Relaxed structures from a DFT study of Ge on Se's site in MgZn7Se8 (F-43m)

They can include metastable forms and reference structures, such as a clean host or a free molecule. Learned potentials proposed many of the starting structures, and made any amorphous part.

A periodic cell (GeMg4Se31Zn28, charge +4), relaxed in r2SCAN:
64
Lattice="0 11.4043 0 -11.4043 0 0 0 0 11.4043" pbc="T T T"
Zn -8.569 2.835 0.027
Zn -11.368 5.736 -0.001
Zn -2.821 8.583 0.063
Zn -2.66 2.702 0.175
Mg -5.692 5.708 0.151
Zn -8.71 8.752 0.177
Se -4.272 1.45 1.414
Se -9.946 1.456 1.448
Se -1.4 4.328 1.413
Se -9.952 7.133 1.415
Se -7.078 10.004 1.413
Se -1.417 9.986 1.433
Se -7.176 4.227 1.467
Se -4.209 7.194 1.462
Zn -8.542 0.021 2.825
Zn -2.808 0.037 2.812
Zn -11.384 2.862 2.822
Zn -5.685 2.864 2.819
Zn -8.538 5.719 2.819
Zn -2.841 5.741 2.821
Zn -11.368 8.594 2.813
Zn -5.664 8.563 2.82
Se -1.396 1.447 4.25
Se -7.116 1.464 4.209
Se -9.94 4.287 4.208
Se -4.211 4.266 4.239
Se -7.137 7.192 4.239
Se -1.416 7.166 4.193
Se -4.237 9.989 4.19
Se -9.956 10.006 4.25
Zn -6.028 5.375 5.238
Zn -2.472 8.933 5.337
Zn -8.731 2.673 5.478
Zn -11.374 0.028 5.669
Mg -5.663 0.023 5.677
Zn -2.826 2.807 5.675
Mg -11.379 5.741 5.678
Zn -8.594 8.577 5.676
Se -9.963 1.44 7.121
Se -4.21 1.459 7.128
Se -1.421 4.234 7.095
Se -9.944 7.195 7.129
Se -7.168 9.983 7.096
Se -1.382 10.022 7.141
Se -7.09 4.31 7.178
Ge -5.41 5.984 8.195
Zn -8.54 0.035 8.522
Zn -2.842 0.034 8.521
Zn -5.713 2.654 8.532
Zn -11.37 2.861 8.522
Zn -8.748 5.688 8.531
Zn -11.372 8.56 8.522
Zn -2.375 5.391 8.884
Zn -6.01 9.028 8.884
Se -4.331 4.322 9.849
Se -7.07 7.063 9.839
Se -1.455 1.499 9.897
Se -9.906 9.95 9.894
Se -7.142 1.414 9.998
Se -9.99 4.262 9.997
Se -1.386 7.2 9.999
Se -4.202 10.02 9.999
Mg -11.379 0.025 11.35
Zn -5.669 0.034 11.403

A periodic cell (GeMg4Se31Zn28, charge -1, atomic moments summing to 0.6 μB), relaxed in r2SCAN:
64
Lattice="0 11.4043 0 -11.4043 0 0 0 0 11.4043" pbc="T T T"
Mg -11.399 0.005 0.003
Zn -2.864 2.831 0.022
Zn -8.535 2.869 0.022
Zn -8.573 8.539 0.022
Se -4.293 1.426 1.431
Se -1.437 4.281 1.435
Se -9.977 7.109 1.43
Se -1.467 9.936 1.421
Se -7.122 9.966 1.434
Se -9.934 1.468 1.469
Se -7.131 4.273 1.456
Se -4.245 7.158 1.454
Zn -0.011 8.542 2.816
Zn -2.86 11.392 2.816
Zn -8.534 0.001 2.858
Zn -11.401 2.869 2.858
Zn -5.685 2.882 2.868
Zn -8.521 5.717 2.868
Zn -2.845 5.727 2.879
Zn -5.676 8.557 2.88
Se -1.417 1.41 4.242
Se -7.148 1.477 4.241
Se -9.926 4.255 4.241
Se -1.436 7.191 4.222
Se -9.993 9.985 4.241
Se -4.213 9.968 4.222
Se -4.263 4.291 4.31
Se -7.111 7.139 4.311
Zn -11.39 0.012 5.699
Zn -8.567 2.836 5.71
Zn -2.833 2.82 5.697
Mg -0.017 5.712 5.69
Zn -8.584 8.57 5.697
Mg -5.692 11.387 5.69
Zn -5.717 5.683 5.819
Zn -2.883 8.521 5.766
Se -9.976 1.428 7.134
Se -1.4 4.173 7.138
Ge -4.226 7.178 7.143
Se -7.23 10.003 7.139
Se -1.388 10.016 7.114
Se -4.239 1.445 7.164
Se -7.167 4.237 7.17
Se -9.959 7.164 7.164
Zn -2.909 5.651 8.394
Zn -5.75 8.495 8.396
Zn -8.581 0.009 8.574
Zn -11.394 2.823 8.574
Zn -5.688 2.834 8.582
Zn -8.57 5.716 8.582
Zn -0.037 8.549 8.563
Zn -2.854 11.367 8.563
Se -7.133 1.418 9.998
Se -1.467 1.448 9.955
Se -4.211 4.211 9.952
Se -9.986 4.271 9.998
Se -1.452 7.093 9.95
Se -7.192 7.192 9.952
Se -9.956 9.936 9.955
Se -4.31 9.953 9.952
Mg -5.684 5.72 11.348
Zn -0.032 5.714 11.398
Zn -2.867 8.535 11.364
Zn -5.69 11.372 11.398

A periodic cell (GeMg4Se31Zn28, charge +1, atomic moments summing to 0.6 μB), relaxed in r2SCAN:
64
Lattice="0 11.4043 0 -11.4043 0 0 0 0 11.4043" pbc="T T T"
Zn -2.836 2.814 0.032
Zn -8.55 2.852 0.025
Mg -5.708 5.696 0.014
Zn -8.59 8.568 0.032
Zn -2.829 8.575 0.007
Se -4.28 1.397 1.407
Se -1.426 4.273 1.427
Se -10.006 7.122 1.407
Se -4.231 7.171 1.431
Se -7.131 9.978 1.427
Se -1.439 9.964 1.439
Se -9.935 1.468 1.474
Se -7.159 4.244 1.482
Zn -2.824 0.012 2.827
Zn -5.7 2.816 2.826
Zn -8.588 5.702 2.826
Zn -2.828 5.743 2.819
Zn -11.39 8.579 2.828
Zn -5.659 8.575 2.819
Zn -8.533 0.023 2.862
Zn -11.381 2.87 2.862
Se -1.429 7.182 4.195
Se -4.221 9.974 4.196
Se -1.415 1.445 4.262
Se -7.146 1.472 4.262
Se -9.931 4.256 4.263
Se -4.235 4.27 4.259
Se -7.134 7.169 4.259
Se -9.958 9.989 4.262
Zn -6.036 5.368 5.378
Zn -2.822 8.581 5.633
Zn -11.379 0.024 5.669
Zn -8.58 2.822 5.714
Zn -2.837 2.814 5.729
Mg -0.026 5.713 5.692
Zn -8.59 8.566 5.73
Mg -5.691 11.376 5.693
Se -9.981 1.421 7.14
Se -1.387 10.016 7.096
Se -4.246 1.441 7.156
Se -1.481 4.249 7.171
Se -7.141 4.263 7.171
Se -9.962 7.157 7.157
Se -7.155 9.922 7.172
Ge -3.999 7.407 7.344
Zn 0 8.581 8.527
Zn -2.822 11.403 8.527
Zn -5.681 2.805 8.569
Zn -0.015 2.833 8.567
Zn -8.599 5.721 8.571
Zn -8.569 11.389 8.568
Zn -2.883 5.593 8.658
Zn -5.81 8.517 8.659
Se -1.467 1.45 9.944
Se -1.436 7.144 9.949
Se -9.953 9.938 9.945
Se -4.259 9.968 9.949
Se -7.144 1.422 9.974
Se -4.269 4.18 10.005
Se -9.983 4.258 9.974
Se -7.225 7.134 10.006
Mg -11.384 0.02 11.398
Zn -0.013 5.67 11.391
Zn -5.734 11.39 11.391

A periodic cell (GeMg4Se31Zn28, charge +1, atomic moments summing to 1.7 μB), relaxed in r2SCAN:
64
Lattice="0 11.4043 0 -11.4043 0 0 0 0 11.4043" pbc="T T T"
Mg -11.399 0.005 0.001
Zn -5.727 0.012 0.018
Zn -8.56 2.843 0.014
Zn -2.838 2.83 0.021
Zn -11.392 5.678 0.018
Zn -8.574 8.566 0.021
Zn -2.849 8.554 0.027
Se -4.277 1.422 1.429
Se -1.419 4.268 1.429
Se -9.981 7.126 1.429
Se -7.134 9.983 1.429
Se -9.945 1.458 1.46
Se -7.159 4.245 1.45
Se -4.245 7.158 1.452
Se -1.452 9.95 1.456
Zn -2.834 0.005 2.838
Zn -5.727 2.836 2.836
Zn -8.567 5.677 2.836
Zn -2.862 5.692 2.824
Zn -5.71 8.541 2.825
Zn -11.397 8.567 2.839
Zn -8.567 0.003 2.851
Zn -11.4 2.836 2.851
Se -7.165 1.456 4.235
Se -9.947 4.238 4.235
Se -1.457 7.146 4.222
Se -4.257 9.947 4.222
Se -1.425 1.423 4.272
Se -4.265 4.261 4.261
Se -7.142 7.139 4.262
Se -9.98 9.978 4.271
Zn -5.789 5.614 5.611
Zn -2.747 8.656 5.602
Zn -11.396 0.006 5.684
Mg -5.7 0.01 5.696
Zn -8.571 2.832 5.681
Zn -2.854 2.824 5.7
Mg -11.393 5.704 5.695
Zn -8.58 8.549 5.7
Se -9.98 1.424 7.123
Se -1.442 4.223 7.144
Se -7.14 4.264 7.132
Ge -4.286 7.117 7.142
Se -7.182 9.961 7.144
Se -1.414 9.99 7.146
Se -4.245 1.458 7.157
Se -9.946 7.158 7.158
Zn -5.709 2.826 8.55
Zn -8.573 0.014 8.574
Zn -2.858 0.024 8.557
Zn -11.389 2.831 8.574
Zn -2.752 5.606 8.642
Zn -8.578 5.693 8.55
Zn -11.38 8.546 8.557
Zn -5.798 8.651 8.642
Se -1.457 1.46 9.948
Se -4.249 4.221 9.95
Se -7.184 7.155 9.949
Se -9.944 9.946 9.948
Se -7.133 1.428 9.982
Se -9.975 4.27 9.983
Se -1.412 7.14 9.991
Se -4.264 9.992 9.992
Mg -5.701 5.704 11.399

A periodic cell (GeMg4Se31Zn28, charge +3, atomic moments summing to 0.5 μB), relaxed in r2SCAN:
64
Lattice="0 11.4043 0 -11.4043 0 0 0 0 11.4043" pbc="T T T"
Mg -0.021 0.013 0.007
Zn -2.864 2.794 0.038
Zn -11.348 5.57 0.036
Mg -5.736 5.707 0.046
Zn -8.627 8.524 0.04
Zn -2.811 8.48 0.062
Zn -6.023 0.266 0.29
Se -9.954 1.467 1.437
Se -1.466 4.278 1.409
Se -10.057 7.11 1.407
Se -4.255 7.166 1.447
Se -7.139 9.917 1.445
Se -1.505 9.953 1.439
Se -4.279 1.385 1.457
Se -7.196 4.231 1.453
Zn -8.582 0.007 2.827
Zn -5.733 2.84 2.831
Zn -0.005 2.859 2.817
Zn -8.621 5.677 2.812
Zn -2.87 5.726 2.829
Zn -0.048 8.565 2.825
Zn -5.657 8.541 2.878
Zn -2.877 11.35 2.9
Se -1.445 1.445 4.225
Se -7.179 1.454 4.219
Se -9.966 4.235 4.23
Se -4.268 4.266 4.239
Se -7.174 7.146 4.221
Se -1.474 7.156 4.241
Se -9.981 9.965 4.21
Se -4.232 9.89 4.329
Zn -6.067 5.367 5.341
Zn -11.296 0.111 5.556
Mg -5.707 0.025 5.68
Zn -8.571 2.845 5.67
Zn -2.87 2.815 5.676
Mg -0.002 5.698 5.678
Zn -8.627 8.528 5.66
Zn -2.592 8.727 5.662
Se -9.99 1.475 7.102
Se -4.248 1.456 7.142
Se -1.486 4.232 7.125
Se -7.141 4.26 7.144
Se -9.951 7.149 7.134
Se -7.258 9.995 7.083
Se -1.219 10.124 7.084
Ge -3.336 7.738 8.05
Zn -2.749 0.077 8.431
Zn -8.636 0.037 8.522
Zn -5.698 2.812 8.525
Zn -0.042 2.821 8.536
Zn -8.624 5.672 8.516
Zn -11.25 8.649 8.502
Zn -2.747 5.322 8.801
Zn -6.258 8.86 8.857
Se -4.064 9.606 9.554
Se -7.153 1.42 9.939
Se -10.006 4.242 9.936
Se -1.388 7.183 9.861
Se -1.488 1.455 9.95
Se -4.34 4.15 10.043
Se -7.262 7.088 9.987
Se -9.915 9.98 9.983
Zn -8.585 2.856 11.391

A periodic cell (GeMg4Se31Zn28, charge +3, atomic moments summing to 0.5 μB), relaxed in r2SCAN:
64
Lattice="0 11.4043 0 -11.4043 0 0 0 0 11.4043" pbc="T T T"
Zn -8.536 2.818 0.03
Zn -2.825 2.85 0.028
Zn -11.392 5.677 0.041
Mg -5.671 5.709 0.048
Mg -11.361 11.398 -0.001
Zn -8.596 8.542 0.09
Zn -2.816 8.527 0.067
Zn -5.678 11.372 0.062
Se -4.253 1.436 1.403
Se -9.932 1.455 1.482
Se -7.108 4.209 1.484
Se -1.407 4.266 1.462
Se -10.013 7.125 1.5
Se -4.221 7.157 1.487
Se -1.396 9.926 1.456
Se -7.144 9.965 1.451
Zn -8.81 5.399 2.616
Zn -2.707 0.108 2.742
Zn -2.829 5.699 2.846
Zn -5.592 8.654 2.785
Zn -11.39 2.826 2.881
Zn -5.679 2.764 2.869
Zn -0.048 8.537 2.94
Zn -8.58 11.388 2.872
Se -4.211 10.161 4.098
Se -7.203 1.467 4.247
Se -1.37 1.415 4.308
Se -9.964 4.238 4.319
Se -4.208 4.198 4.264
Se -1.556 7.179 4.312
Se -9.969 9.948 4.308
Se -6.759 7.307 4.603
Zn -5.992 5.159 5.458
Zn -2.841 8.816 5.531
Mg -5.646 0.123 5.656
Zn -8.594 2.781 5.736
Zn -2.812 2.78 5.737
Mg -0.021 5.762 5.715
Zn -0.008 11.351 5.731
Zn -8.613 8.588 5.778
Ge -5.239 8.002 6.499
Se -1.393 4.197 7.148
Se -7.007 9.924 7.143
Se -9.964 1.35 7.153
Se -4.205 1.453 7.201
Se -7.187 4.181 7.224
Se -9.921 7.148 7.178
Se -1.459 9.952 7.154
Zn -11.396 8.53 8.528
Zn -2.824 0.007 8.584
Zn -11.37 2.784 8.584
Zn -5.667 2.785 8.587
Zn -8.627 5.661 8.588
Zn -8.62 0.096 8.722
Zn -2.472 5.334 8.907
Zn -5.945 8.685 9.007
Se -9.923 9.894 9.942
Se -7.081 1.402 10.03
Se -1.451 1.448 9.975
Se -9.984 4.234 10.021
Se -4.261 4.23 9.97
Se -1.385 7.138 10.006
Se -4.226 9.958 10.029
Se -7.266 7.07 10.057

A periodic cell (GeMg4Se31Zn28, charge +3, atomic moments summing to 0.5 μB), relaxed in r2SCAN:
64
Lattice="0 11.4043 0 -11.4043 0 0 0 0 11.4043" pbc="T T T"
Zn -8.559 2.823 0.019
Mg -0.005 11.402 0.03
Zn -5.86 0.056 0.089
Zn -2.887 2.785 0.07
Mg -5.718 5.688 0.076
Zn -8.648 8.551 0.091
Zn -2.915 8.598 0.114
Zn -11.163 5.393 0.283
Se -4.297 1.342 1.434
Se -9.96 1.467 1.467
Se -7.188 4.218 1.479
Se -1.49 4.269 1.474
Se -10.057 7.128 1.491
Se -4.259 7.164 1.479
Se -7.145 9.938 1.458
Se -1.461 9.927 1.482
Zn -8.569 0.019 2.846
Zn -5.733 2.789 2.822
Zn -0.01 2.829 2.875
Zn -8.586 5.676 2.853
Zn -2.878 5.754 2.893
Zn -5.684 8.544 2.882
Zn -0.081 8.54 2.947
Zn -2.861 11.358 2.884
Se -9.967 4.239 4.25
Se -4.281 4.245 4.241
Se -1.452 1.427 4.254
Se -7.18 1.456 4.252
Se -7.151 7.133 4.262
Se -4.252 9.924 4.302
Se -9.965 9.966 4.256
Se -1.534 7.17 4.357
Zn -6.056 5.342 5.38
Zn -11.295 0.116 5.589
Mg -5.714 0.018 5.702
Zn -8.583 2.841 5.693
Zn -2.887 2.803 5.679
Mg -11.393 5.71 5.706
Zn -8.59 8.533 5.698
Zn -2.677 8.801 5.725
Se -9.953 1.438 7.139
Se -1.444 4.183 7.11
Se -7.187 9.938 7.14
Se -1.278 10.192 7.117
Se -4.261 1.471 7.156
Se -7.167 4.266 7.174
Se -9.952 7.165 7.162
Ge -3.633 7.986 8.134
Zn -2.775 0.148 8.514
Zn -11.398 2.807 8.548
Zn -5.737 2.798 8.539
Zn -11.321 8.663 8.457
Zn -8.596 5.728 8.554
Zn -8.593 11.383 8.559
Zn -2.59 5.186 8.883
Zn -6.134 8.724 8.859
Se -1.725 7.324 9.658
Se -4.226 9.976 9.867
Se -7.159 1.405 9.964
Se -1.448 1.496 9.997
Se -4.335 4.151 10.029
Se -9.979 4.256 9.958
Se -9.955 9.936 9.979
Se -7.272 7.093 10.077

A periodic cell (GeMg4Se31Zn28, charge +2), relaxed in r2SCAN:
64
Lattice="0 11.4043 0 -11.4043 0 0 0 0 11.4043" pbc="T T T"
Zn -8.585 2.863 0.006
Mg -5.667 5.709 0.033
Zn -0.065 5.724 0.014
Zn -2.828 8.553 0.03
Zn -5.718 11.387 0.014
Zn -2.819 2.804 0.062
Se -9.962 7.146 1.344
Se -7.145 9.979 1.43
Se -1.454 10.009 1.415
Se -4.264 1.379 1.455
Se -9.947 1.475 1.468
Se -7.188 4.287 1.464
Se -1.452 4.277 1.458
Se -4.238 7.183 1.468
Zn -6.014 2.551 2.552
Zn -11.286 8.683 2.707
Zn -8.656 5.718 2.825
Zn -2.733 5.861 2.825
Zn -5.692 8.577 2.828
Zn -8.557 0.025 2.856
Zn -0.029 2.83 2.858
Zn -2.841 11.362 2.9
Se -1.201 7.232 4.081
Se -9.937 4.206 4.227
Se -7.222 7.191 4.236
Se -7.154 1.451 4.304
Se -1.481 1.465 4.294
Se -4.208 9.879 4.253
Se -9.978 10.048 4.269
Se -4.033 4.812 4.745
Zn -6.257 5.411 5.451
Zn -2.696 8.474 5.555
Zn -0.052 0.016 5.697
Zn -8.634 2.81 5.727
Mg -11.329 5.735 5.651
Zn -8.646 8.589 5.718
Mg -5.613 11.39 5.688
Zn -2.781 2.878 5.818
Ge -3.587 6.481 6.623
Se -10.042 1.429 7.144
Se -7.178 9.99 7.115
Se -1.445 9.959 7.1
Se -4.238 1.494 7.162
Se -7.229 4.209 7.216
Se -1.387 4.335 7.198
Se -9.961 7.188 7.183
Zn -8.611 0.016 8.547
Zn -2.826 0.019 8.508
Zn -5.736 2.769 8.589
Zn -11.365 2.875 8.626
Zn -8.632 5.732 8.578
Zn -0.054 8.548 8.567
Zn -3 5.526 8.757
Zn -6.014 8.907 8.862
Se -1.463 1.477 9.93
Se -7.13 7.125 9.931
Se -9.952 9.921 9.925
Se -7.175 1.395 10.005
Se -9.994 4.313 10.027
Se -1.512 7.101 9.958
Se -4.237 10.011 9.983
Se -4.326 4.092 10.071
Mg -11.374 0.03 11.366
Zn -8.536 8.553 11.371

A periodic cell (GeMg4Se31Zn28, charge +2), relaxed in r2SCAN with forces of up to 0.13 eV/Å left:
64
Lattice="0 11.4043 0 -11.4043 0 0 0 0 11.4043" pbc="T T T"
Zn -5.671 0.013 0.044
Zn -8.534 2.828 0.022
Mg -5.657 5.682 0.043
Zn -11.373 5.678 0.073
Zn -8.625 8.524 0.079
Zn -2.803 8.527 0.059
Se -4.263 1.506 1.379
Se -1.367 9.94 1.415
Se -7.161 9.998 1.381
Se -9.942 1.463 1.453
Se -7.113 4.21 1.468
Se -1.454 4.303 1.455
Se -9.98 7.108 1.52
Se -4.222 7.165 1.456
Zn -2.712 0.128 2.676
Zn -5.639 8.667 2.742
Zn -11.381 2.884 2.833
Zn -8.522 5.627 2.822
Zn -8.578 11.4 2.842
Zn -5.681 2.838 2.899
Zn -2.87 5.729 2.9
Zn -0.038 8.54 2.92
Se -4.198 10.171 3.981
Se -7.183 1.444 4.238
Se -1.382 1.456 4.253
Se -9.929 4.268 4.25
Se -6.969 7.198 4.27
Se -1.556 7.222 4.307
Se -9.965 9.966 4.287
Se -4.304 4.314 4.364
Mg -5.614 0.036 5.612
Zn -8.586 8.483 5.639
Zn -3.038 8.749 5.573
Zn -8.624 2.772 5.669
Zn -2.849 2.823 5.681
Mg -0.017 5.754 5.662
Zn -0.045 11.351 5.676
Zn -5.904 5.457 5.846
Ge -5.07 7.686 6.48
Se -6.859 9.674 7.04
Se -9.971 1.322 7.112
Se -1.379 4.19 7.122
Se -9.926 7.147 7.141
Se -1.489 9.953 7.084
Se -4.218 1.448 7.152
Se -7.282 4.126 7.219
Zn -2.819 0.007 8.525
Zn -5.683 2.795 8.526
Zn -0.014 8.549 8.457
Zn -11.362 2.765 8.564
Zn -8.653 5.652 8.569
Zn -8.601 0.063 8.663
Zn -2.459 5.37 8.857
Zn -5.963 8.695 9.073
Se -1.464 1.447 9.949
Se -4.262 4.256 9.895
Se -9.916 9.879 9.887
Se -7.081 1.401 9.981
Se -10.004 4.229 10.02
Se -1.357 7.144 9.99
Se -4.211 9.972 10.021
Se -7.272 7.041 10.059
Zn -2.839 2.888 11.383
Mg -11.341 11.4 11.352

A periodic cell (GeMg4Se31Zn28, charge +1, atomic moments summing to 0.6 μB), relaxed in r2SCAN:
64
Lattice="0 11.4043 0 -11.4043 0 0 0 0 11.4043" pbc="T T T"
Zn -5.73 0.014 0
Zn -2.878 2.842 0.027
Zn -8.583 2.871 0.003
Zn -11.397 5.718 0.036
Mg -5.714 5.732 0.024
Zn -8.592 8.579 0.027
Zn -2.884 8.578 0.027
Se -4.303 1.442 1.425
Se -1.457 4.305 1.416
Se -9.971 7.138 1.445
Se -7.142 9.996 1.422
Se -1.455 9.972 1.428
Se -9.96 1.48 1.45
Se -7.166 4.249 1.452
Se -4.241 7.171 1.467
Zn -8.566 0.03 2.838
Zn -2.834 0.036 2.816
Zn -0.014 2.881 2.825
Zn -11.403 8.587 2.823
Zn -5.695 8.588 2.828
Zn -5.73 2.866 2.858
Zn -8.553 5.684 2.852
Zn -2.856 5.728 2.879
Se -7.169 1.468 4.24
Se -9.955 4.252 4.234
Se -1.433 7.199 4.207
Se -4.229 9.988 4.188
Se -1.425 1.459 4.254
Se -4.294 4.3 4.297
Se -7.115 7.159 4.278
Se -9.978 10.002 4.254
Zn -11.402 0.028 5.669
Mg -5.691 0.005 5.675
Zn -8.587 2.836 5.676
Zn -2.887 2.829 5.68
Zn -5.824 5.612 5.732
Mg -11.387 5.755 5.67
Zn -8.578 8.575 5.681
Zn -2.807 8.595 5.664
Ge -4.51 7.419 6.846
Se -9.972 1.417 7.114
Se -1.444 4.247 7.109
Se -7.154 9.943 7.147
Se -1.391 10.016 7.101
Se -4.244 1.454 7.156
Se -7.195 4.23 7.154
Se -9.929 7.17 7.154
Zn -11.398 2.817 8.539
Zn -5.727 2.813 8.524
Zn -11.376 8.587 8.502
Zn -2.853 11.382 8.532
Zn -8.56 0.018 8.572
Zn -8.592 5.689 8.569
Zn -5.821 8.532 8.658
Zn -2.523 5.383 8.88
Se -1.497 1.481 9.926
Se -4.293 4.239 9.945
Se -9.949 9.959 9.937
Se -7.142 1.444 9.985
Se -10.025 4.28 9.978
Se -7.235 7.14 9.998
Se -1.414 7.18 9.973
Se -4.296 9.97 9.967
Mg -0.007 0.036 11.375

A periodic cell (GeMg4Se31Zn28, charge +2), relaxed in r2SCAN:
64
Lattice="0 11.4043 0 -11.4043 0 0 0 0 11.4043" pbc="T T T"
Zn -2.829 8.576 0.025
Zn -2.832 2.753 0.082
Mg -5.722 5.682 0.067
Zn -8.651 8.572 0.083
Se -4.288 1.308 1.406
Se -9.939 1.465 1.445
Se -1.458 4.304 1.411
Se -10.095 7.115 1.406
Se -4.224 7.18 1.427
Se -7.099 9.946 1.411
Se -7.201 4.202 1.463
Se -1.452 9.95 1.45
Zn -8.528 0.01 2.813
Zn -5.73 2.766 2.793
Zn -11.394 2.876 2.813
Zn -8.637 5.674 2.792
Zn -2.833 5.773 2.857
Zn -5.63 8.571 2.857
Zn -0.056 8.553 2.888
Zn -2.85 11.347 2.888
Se -1.419 1.459 4.217
Se -9.968 4.249 4.25
Se -4.263 4.245 4.19
Se -7.158 7.141 4.19
Se -9.944 9.984 4.217
Se -7.154 1.434 4.25
Se -1.51 7.212 4.314
Se -4.191 9.893 4.315
Zn -6.029 5.374 5.326
Zn -11.263 0.139 5.577
Zn -2.861 2.819 5.662
Zn -8.534 2.868 5.674
Mg -0.035 5.714 5.692
Zn -8.584 8.542 5.662
Mg -5.689 11.367 5.693
Zn -2.706 8.696 5.89
Se -9.919 1.483 7.116
Se -4.242 1.458 7.121
Se -7.111 4.293 7.147
Se -1.542 4.265 7.149
Se -9.946 7.162 7.121
Se -1.197 10.207 7.072
Se -7.137 9.859 7.151
Ge -3.687 7.718 7.941
Zn -2.736 0.091 8.447
Zn -11.313 8.668 8.447
Zn -5.704 2.787 8.521
Zn -0.028 2.839 8.514
Zn -8.617 5.7 8.521
Zn -8.562 11.373 8.514
Zn -2.888 5.374 8.798
Zn -6.026 8.511 8.798
Se -1.528 7.24 9.755
Se -4.164 9.879 9.757
Se -7.145 1.394 9.928
Se -10.009 4.258 9.927
Se -1.447 1.477 9.952
Se -9.927 9.957 9.952
Se -4.345 4.084 10.086
Se -7.321 7.058 10.087
Mg -11.397 0.007 11.401
Zn -8.572 2.832 11.375
Zn -0.003 5.619 11.379
Zn -5.784 11.4 11.379

A periodic cell (GeMg4Se31Zn28, charge +3, atomic moments summing to 0.5 μB), relaxed in r2SCAN:
64
Lattice="0 11.4043 0 -11.4043 0 0 0 0 11.4043" pbc="T T T"
Zn -2.866 2.778 0.039
Mg -5.718 5.685 0.042
Zn -8.624 8.537 0.037
Zn -5.907 0.123 0.132
Zn -11.279 5.495 0.132
Zn -2.859 8.545 0.095
Se -4.283 1.347 1.421
Se -9.943 1.46 1.43
Se -7.19 4.213 1.437
Se -1.48 4.271 1.427
Se -10.056 7.121 1.42
Se -4.252 7.152 1.448
Se -7.133 9.924 1.427
Se -1.461 9.943 1.456
Zn -8.561 0.008 2.819
Zn -11.395 2.842 2.818
Zn -5.733 2.804 2.799
Zn -8.6 5.671 2.798
Zn -2.872 5.734 2.855
Zn -5.67 8.532 2.855
Zn -0.05 8.547 2.883
Zn -2.857 11.353 2.883
Se -7.171 1.449 4.219
Se -1.436 1.442 4.219
Se -9.953 4.231 4.219
Se -4.272 4.24 4.216
Se -7.164 7.131 4.215
Se -9.962 9.968 4.22
Se -1.503 7.161 4.29
Se -4.241 9.899 4.291
Zn -6.059 5.344 5.327
Zn -11.293 0.111 5.559
Mg -5.701 0.017 5.67
Zn -8.563 2.838 5.667
Zn -2.871 2.808 5.659
Mg -11.387 5.702 5.67
Zn -8.596 8.532 5.658
Zn -2.624 8.779 5.677
Se -9.954 1.447 7.101
Se -4.251 1.466 7.125
Se -1.457 4.209 7.096
Se -7.141 4.262 7.139
Se -9.938 7.152 7.125
Se -7.196 9.947 7.093
Se -1.245 10.159 7.089
Ge -3.522 7.881 8.151
Zn -2.762 0.116 8.453
Zn -5.708 2.803 8.515
Zn -0.004 2.81 8.517
Zn -8.6 5.695 8.514
Zn -11.286 8.643 8.452
Zn -8.593 11.399 8.518
Zn -2.651 5.237 8.831
Zn -6.168 8.753 8.83
Se -1.556 7.245 9.752
Se -4.159 9.846 9.752
Se -7.146 1.407 9.927
Se -9.996 4.257 9.925
Se -1.455 1.477 9.95
Se -4.326 4.143 10.018
Se -7.26 7.076 10.018
Se -9.927 9.948 9.951
Mg -11.403 0.001 11.398
Zn -8.571 2.832 11.374
